The recoil ejection of H from the surface of H-modified Mo(110) (14.3 H nm⁻² added to the bare surface) (outermost H atom with 3 H-Mo bonds to the surface, recoil along the outward surface normal, 0.84 nm² cell, 0 K) was studied in r²SCAN, where its average H-Mo bond length to the surface before the kick equals 1.98 angstrom, its Bader charge on the kicked H atom before the kick equals -0.41 e and its mean Bader charge on the bonded Mo neighbors before the kick equals 0.36 e.